Simulation summary

We ran DFT (r2SCAN) on Ta4Si (Fmmm) and found that its atomic volume is 17.1 Å³ per atom. We ran r2SCAN+rVV10 on LaYIrO5 (C2/m) and found that its D_calc is 7.32 g/cm3, its energy relative to competing phases is 51 meV/atom, its atomization energy per atom is 6.54 eV per atom and its DOS at E_F is 0.12 per eV per atom. When Sr3RhO5 (Pnma) is calculated with DFT (r2SCAN), the magnetic moment per atom is 0.00 μB per atom. When Fe2GaVO6 (R3) is calculated with r2SCAN+U, the formation energy from the elements is -2.00 eV per atom. We ran DFT (r2SCAN) on Mn3AsPo2 (P63/mmc) and found that its calculated E_g is 0.00 eV. We ran r2SCAN+rVV10 on a (11-28)-oriented surface of Na6Cd2O2(O2)3 (P-6m2) and found that its E_surf is 0.95 J/m2. When TiMo3Sn2 (P3m1) is calculated with DFT (r2SCAN), the atomic volume is 21.4 Å³ per atom. When rubidium ferrite (R-3c) is calculated with r2SCAN+U, the magnetic moment per atom is 0.00 μB per atom. When half-Heusler LiMgP (F-43m) is calculated with r2SCANh, the atomic volume is 17.8 Å³ per atom. We ran r2SCAN+U on Cs23Ti12O35 (Cm) and found that its D_calc is 4.25 g/cm3 and its energy relative to competing phases is 28 meV/atom. We ran r2SCAN+rVV10 on CuMgMnPtSe4 (P-1) and found that its largest site-resolved magnetic moment is 4.33 μB, its volume magnetization μ_0M is 0.00 T, its abs((N_↑ − N_↓)/(N_↑ + N_↓)) at E_F is 0.00 % and its E(lowest non-FM order) − E(FM) is -33 meV per magnetic atom. We ran DFT (r2SCAN) on Sc2MoO5 (P21/c) and found that its D_calc is 4.87 g/cm3, its energy relative to competing phases is 46 meV/atom, its atomization energy per atom is 6.64 eV per atom and its DOS at E_F is 0.05 per eV per atom.